Calculated properties

## reaction Co(acac)3* → Co(CH3C(O)CHC(CH2)O)(acac)2* + H* on Co/Si-terminated CoSi(100) precovered with 10.2 H per nm², 1.56 nm² cell, acac: acetylacetonate
rev-vdW-DF2 results
breaking C-H bond distance at the TS: 1.65 Å
magnitude of the imaginary frequency at the transition state in the rigid-slab approximation: 851 cm-1
Bader charge on the adsorbate in the transition state (net): -1.08 e
ZPE difference between transition state and initial state: -0.23 eV

## amorphous Ga-Zn oxide (Ga:Zn = 1:5), Zn atom (bonded to 4 O; 2.44 Å from the defect) (the lower in coupling of 2 such) at interstitial H (charge +1; as a hydroxyl; nearest metals Zn at 2.4 Å, Zn at 2.4 Å, Zn at 2.5 Å, Zn at 2.6 Å and Zn at 2.8 Å)
HSE06 on r2SCAN geometries results
remark: such values missed their lab check; a learned potential made the glass; includes a lasting rearrangement of the glass
⁶⁷Zn NQCC (C_Q): 16.9 MHz

## amorphous In-Zn-O with In:Zn = 1:2, O atom (bonded to 1 In and 3 Zn; 2.95 Å from the defect) at an O vacancy holding two H (charge 0; as two H on metals; the missing O was bonded to 2 In and 1 Zn; nearest metals Zn at 1.8 Å, In at 1.9 Å, In at 2.4 Å, In at 3.1 Å and Zn at 3.6 Å)
r2SCAN meta-GGA results
remark: not checked against measurements; a learned potential made the glass; with the core hole its sign may differ
initial-state oxygen 1s core-electron binding energy minus its mean value in the film without defects: 0.01 eV
ΔE_B(O 1s, initial state) with respect to the same site in the defect-free cell: 0.14 eV

## the gas-phase dissociation ScEt2(NH2)⁻ (rearranged) → ScEt(NH2)⁻ + C2H5
ωB97M-V//ωB97X-D3(BJ) results
remark: not checked against measurements
energy change on dissociation at 0 K: 2.37 eV

## AlN, vacancy-Si pair (V_{N}–Si_{Al}), total spin moment of 1 μB in the +1 charge state and 0 μB in the 0 charge state
HISS results
remark: this method missed its lab check
(1+/0) charge transition level above the VBM: 4.31 eV
(1+/0) charge transition level below the CBM: 2.30 eV

## F penetration into Mo(111), fluorine at 1.9 atoms per nm², moving from its lowest energy minimum at depths up to 2.15 Å to its lowest at depths of 2.15 to 4.3 Å
RPBE + harmonic transition-state theory on rescaled rev-vdW-DF2 geometries and vibrations results
remark: not checked against measurements
base-10 logarithm of the rate constant in s⁻¹ at 200 °C: 4.7
base-10 logarithm of the rate constant in s⁻¹ at 300 °C: 6.0
base-10 logarithm of the rate constant in s⁻¹ at 400 °C: 7.0

## NbAs (space group I41md, no. 109), freestanding 0.68 nm thick membrane with (112) surface orientation, made, 6 atomic planes, asymmetric terminations, Nb-terminated upper surface with an ordered array of 3.2 H adatoms per nm², 300 K, current parallel to [11-1]
r2SCAN meta-GGA results
remark: not checked against measurements; magnetic here, unlike the bulk, perhaps spuriously; functionals differ widely on its moments; gapped, so only thermal carriers conduct and the value is very unsure
width-normalized ballistic conductance: 0.197 G₀/nm
ballistic conductance per unit cross-sectional area: 0.0224 ×10¹⁵ S/m²
area-normalized ballistic conductance relative to bulk: 0.755
σ/σ_bulk (same constant τ): 0.387
majority-spin ballistic conductance fraction G_maj/(G_maj + G_min): 84 %
ballistic conductance normalized to the clean-film value in the same crystallographic direction: 0.522

## bare (110)-oriented Cu, gain peak (mostly the antisymmetric C-H stretch of CH3 bonded to N) in the infrared difference spectrum (after less before, reacting groups only, field normal to the surface, 20 cm-1 line width) of the step SiMe3(NMe2) → SiMe3* + NMe2*, 1.1 nm² surface cell
r2SCAN+rVV10 results
remark: such values missed their lab check in r2SCAN+rVV10; the product may have lower forms
harmonic frequency: 3004 cm-1

## (110)-oriented CuCl surface, ligand transfer Cl* + HCOOH → HCOO* + HCl, which hands HCOO to a top Cu atom (originally bonded to 3 Cl), 1.60 nm² supercell
transition-state theory on ωB97M-V//r2SCAN+rVV10 results
remark: r2SCAN+rVV10 missed its lab check on barriers; a lower path may exist; the whole slab distorted, so it may not be the real surface
common logarithm of the reaction frequency per free site in s⁻¹ at 150 °C, gas supplied at 1 Torr: -9.2
common logarithm of the reaction frequency per free site in s⁻¹ at 250 °C, gas supplied at 1 Torr: -7.2
common logarithm of the reaction frequency per free site in s⁻¹ at 350 °C, gas supplied at 1 Torr: -5.8
log10 of the rate constant (s⁻¹) from the adsorbed state at 150 °C: -3.0
log10 of the rate constant (s⁻¹) from the adsorbed state at 250 °C: -0.1
log10 of the rate constant (s⁻¹) from the adsorbed state at 350 °C: 1.8

## H/Ge(111) at a coverage of one H on every top-layer Ge atom, etch step F2(g) → F (on a further Ge) + F (on a further Ge), with the surface's Ge-H parted, and Ge-H and H-F formed (the first reaction of F2 near the Ge-Ge back bond of (*Ge)GeF3; once the site has reacted with 2 HF), cell area 1.25 nm²
r2SCAN+rVV10 results
remark: not checked against measurements
initial-state adsorption energy E_ad (negative for binding): -0.10 eV
ΔE_rxn from isolated reactants to product: -4.92 eV

## amorphous Si:H at 10 at.% H concentration (cell composition H12Si108), one Xe atom
PBE0-D3(BJ) on r2SCAN+rVV10 geometries results
remark: not checked against measurements; a learned potential made the glass; in some cells what the saddle joins is unconfirmed, or the barrier is only a lower bound for its path, or another electronic state may be lower, or a lower path may be missing, or one of the path's saddles is unconfirmed, so the barrier may be too low
median of E_TS − E_gas for permeation over 5 cells (TS: highest point of the easiest path through the glass, gas: free-gas reference state): 5.73 eV
median diffusion barrier over 5 cells (highest point on the lowest-barrier path through the glass, relative to the lowest-energy site): 5.73 eV

## amorphous In-Ga-Zn oxide (In:Ga:Zn = 2:3:1), Ga atom (neighbours O at 1.86, 1.91, 1.94 and 2.26 Å; H at 1.68 Å; nearest metal Zn at 3.02 Å; 1.68 Å from the defect) at an O vacancy with one H 5.5 Å away (charge +1; as H on metal; the missing O was bonded to 1 In and 2 Ga; the metals nearest to the vacant site are Ga at 1.8 Å, Ga at 2.1 Å, In at 2.3 Å, Ga at 2.8 Å and Ga at 3.3 Å)
LAK on r2SCAN geometries results
remark: such values missed their lab check; a learned potential made the glass
⁷¹Ga NMR quadrupolar coupling parameter C_Q: -24.4 MHz
quadrupole asymmetry parameter η: 0.51

## alpha-Al2O3 (space group R-3c, no. 167), Ga-Ca pair (Ga_{Al}–Ca_{Al}), charge 0, spin 1/2, about C1 symmetry, nucleus: Al with 6 O at 1.84 to 1.95 Å, 1.95 Å from the atom with the most spin
r2SCAN on HSE06 geometries results
²⁷Al quadrupolar coupling constant: 3.63 MHz
integrated spin magnetization in the atom's Voronoi volume: 0.001 electrons

## bare, unpassivated (001) surface of the C54 polymorph of TiSi2, F atom (in CF; bonded to C) of reacted CF2 (split into CF (on Si and Ti) and F (on Ti)), θ = 0.64 nm⁻²
r2SCAN ΔSCF on r2SCAN+rVV10 geometries results
remark: its lab check passed, but had no case like this; the thin slab distorts; the surface is metastable, as it has a lower form; other products may be lower
binding energy of the F 1s photoemission line (zero at the Fermi level, calibrated using one measured line): 685.46 eV

## bilayer of H-MoSeTe (Te-Mo-Se from the bottom) on H-MoSeTe (Se-Mo-Te from the bottom) sliding from AbA BaB to AbA CbC stacking, stacking sequence read from the bottom up, capital letters denote anions
rev-vdW-DF2 results
remark: not checked against measurements; sensitive to the choice of valence shells
AbA BaB interlayer binding energy: 24.19 meV/Å^2
interlayer slip barrier from AbA BaB stacking: 51.05 meV per unit cell
sliding energy barrier per unit area from AbA BaB stacking: 5.073 meV/Å^2
energy barrier E_b for sliding away from the AbA CbC registry: 0.76 meV per unit cell
peak shear stress between the layers on leaving the AbA BaB registry: 906 MPa

## the reaction CH3CH(CH3)OH* → CH3C(CH3)OH* + H* on Rh(111) precovered with 1.9 (MeCp) per nm², 1.57 nm² cell
harmonic transition-state theory on r2SCAN+rVV10//rev-vdW-DF2 results
remark: the same calculation in rev-vdW-DF2 missed its lab check on clean surfaces' barriers; the slab's lower magnetic state isn't used; may be too fast, as any rise to the separated fragments isn't counted
decadic logarithm of the forward rate coefficient in s⁻¹ at 200 °C: 6.1
decadic logarithm of the forward rate coefficient in s⁻¹ at 300 °C: 7.3
decadic logarithm of the forward rate coefficient in s⁻¹ at 400 °C: 8.2

## c-In2O3, Os-for-In substitution, charge +1, spin 1, on the In site with 6 O at a mean 2.18 Å, about Ci symmetry, nucleus: In with 6 O at 2.12 to 2.22 Å, 3.83 Å from the atom with the most spin, mean of 4 alike
r2SCAN on HSE06 geometries results
remark: rough, as it's sensitive to the k-mesh; the isotropic part lacks core polarization
¹¹⁵In isotropic hyperfine constant: 12.6 MHz
¹¹⁵In anisotropic HF coupling A_aniso (A∥ = A_iso + 2A_aniso): 0.57 MHz

## (101) surface of α-cristobalite SiO2 with a single-silanol density of 4.9 nm⁻², N atom (in C2H7NSSb; bonded to 2 C and Sb; accepting an H bond from O) of the adsorbed product of the step O-Sb(NMe2)2* + H2S → O-Sb(NMe2)(SH)* + HNMe2 (earlier: Sb(NMe2)3 binds at O-H and loses NMe2 as HNMe2), θ = 0.61 nm⁻²
HSE06 ΔSCF on r2SCAN+rVV10 geometries results
remark: not checked against measurements; the product may have lower forms; less sure, as electrons probably drifted into a level that the hole pulls down
core-level N 1s binding-energy shift (relative to N bonded to 2 C and Sb in gaseous Sb(NMe2)3): 1.03 eV

## Pb2ZrTiO6 (space group R3m, no. 160), Gd-for-Pb substitution, 3a site, CN = 9 (O), d_avg = 2.77 Å
r2SCAN meta-GGA results
shortest Gd–O separation, defect charge +1: 2.39 Å
off-center distance of the Gd dopant, charge state +1: 0.06 Å

## the gas-phase ligand exchange In(CH3)Cl2 + Al(CH3)3 → In(CH3)2Cl + Al(CH3)2Cl
CCSD(T)//ωB97X-D3(BJ) results
remark: not checked against measurements
ΔH_rxn at 298 K: -46.9 kJ mol⁻¹

## aqueous [Fe(C6H6O7)(H2O)3], octahedral, quintet, ligand bound by 1 alcohol OH and 2 carboxyl O, protonated at carboxyl O and coordinated alcohol O; ligand, in any protonation state: citrate
ωB97M-V/SMD//B3LYP-D4 with no outer waters results
IAO charge on Fe: 1.42 e
IAO group charge of cit: -1.68 e
average intrinsic atomic orbital (IAO) charge per coordinated water molecule: 0.09 e
maximum hydrogen IAO charge: 0.435 e
Fe spin population: 3.78

## amorphous Al2O3 capped with amorphous HfO2, O vacancy (charge +2; 3.1 Å into the amorphous Al2O3 from the interface; nearest its centre are O at 1.2 Å, Al at 1.7 Å and Al at 1.9 Å) in a stack
PBEsol on HSE06 geometries results
remark: atoms' shifts narrowly missed their lab check; one small model of the interface; atoms move off their sites; the defect has rebonded away from its first site
change in initial-state O 1s binding energy caused by the defect at one atom 1.2 Å from its centre: 1.26 eV
change in initial-state Al 2p binding energy caused by the defect at one atom 1.7 Å from its centre: 1.20 eV
change in initial-state Al 2p binding energy caused by the defect at one atom 1.9 Å from its centre: 0.54 eV
initial-state contribution to the defect-induced O 1s binding-energy shift ΔE_B, averaged over 2 atoms at a distance of 2.4 Å from the defect center: 1.06 eV
change in initial-state O 1s binding energy caused by the defect at one atom 2.5 Å from its centre: 0.70 eV
change in initial-state Al 2p binding energy caused by the defect at one atom 2.6 Å from its centre: 1.20 eV

## hydroxylated m-ZrO2(-111) surface at a bridging OH coverage of 4.5 nm⁻², band of the bend of OH bonded to Hf and two Zr (the higher in wavenumber of 2 such; one mode per cell) at the reacting site before the step O-HfCl3* + H2O → O-HfCl2(OH)* + HCl (earlier: HfCl4 binds at O-H and loses Cl as HCl), 1.3 nm² surface cell
DFT (PBEsol) results
remark: such values missed their lab check in r2SCAN+rVV10
harmonic frequency: 838 cm-1

## perovskite CaTiO3 supercell of 8 formula units with 2 Ca replaced by Gd and another 1 Ca removed, min-energy config. found, stress = 0, SG Pm
r2SCAN+rVV10 results
remark: not checked against measurements
max. O displacement from ideal site: 0.51 Å